Li$_{2}$PbO$_{3}$, (010) film, t ≈ 14 Å, outermost Pb atoms replaced with Zr | r2SCAN | calculated smallest direct gap: 1.043 eV